DFT results

La2SeS3 (Pc, #7)
functional: r2SCANh
remark: doubtful: it includes the strain energy of another functional's geometry
E_mix (ref. LaSe2 and LaS2, both P21/c): 2.114 meV/atom